* metal-insulator-metal stack (monoclinic HfO$_{2}$(010), W(110) electrodes, O excess of 5.6 atoms/nm²), mean line of the regular Hf atoms 3 to 5.5 Å from the metal in the monoclinic HfO2(010) in a stack: PBEsol on r2SCAN geometries (remark: one small model of the interface; the frozen core made Hf's shifts 21% too large in test molecules) std. dev. over atoms of the initial-state Hf 4f BE shift 0.23 eV